First-principles data

- CaAu2SnSe4 (space group I222), 197Au Mössbauer spectrum: r2SCAN+rVV10 quadrupole splitting (QS) at the Au site -4.69 mm/s, EFG V_zz (Au) -44.2 ×10²¹ V/m², asymmetry parameter η of the Au EFG tensor 0.02